Task: estimate the DFT-r2SCAN result for Y4GaScN6 in C2/m.
Answer: reciprocal of the direction-averaged inverse hole effective mass 0.445 mₑ

Q: What does DFT-HSE06 give for 10H-carborundum in P3m1?
A: The theoretical band gap is 2.9 eV.
Experimentally, SiC (phase not stated) has a band gap of 3.0 eV (indirect).

Task: estimate the r²SCAN+D3(BJ) result for Bi₂STe₂ in P2/m.
Answer: calculated density 7.291 g/cc, avg. NN distance rNN 2.897 angstrom, unit-cell parameter a 7.354 angstrom, cell length b 4.274 angstrom, lattice parameter c 10.42 angstrom and interaxial angle β in the conventional cell 101.2 °
Measurements on Bi2STe2 (tetradymite, R-3m) find a density of 7.4 g/cm³ (specific gravity of mineral).

Task: estimate the SevenNet-0 (machine-learned potential) result for Si₅C₂Sn₃ in Cm.
Answer: formation energy from the elements 0.3 eV/atom

Q: What does DFT-HSE06 give for Nb2W3Mo4 in P-3m1?
A: The density of electronic states g(E) within roughly 0.2 eV on either side of the Fermi level is 0.302 states/eV per atom.

Task: estimate the DFT-r2SCAN result for In₂Ga₃Al₂P₇ in R3m (-0.75% uniaxial strain along [1-100]).
Answer: reciprocal of the direction-averaged inverse hole effective mass 0.336 mₑ, strain energy per atom 0.474 meV per atom and uniaxial stress σ (positive in tension) -0.928 GPa

Q: What does DFT-r2SCAN give for LiNaBi₂Te₄ in Imma (Imma order with 46% unlike pairs)?
A: The calculated density is 6.334 g/cc, the avg. NN distance rNN is 3.142 angstrom, the unit-cell parameter a is 8.891 angstrom, the cell length b is 8.959 angstrom and the lattice parameter c is 12.62 angstrom.

Task: estimate the GFN1-xTB (tight binding) result for Sn5SiGe6 in P3m1 (-1% biaxial strain in the (0001) plane).
Answer: volume per atom 27 Å³ per atom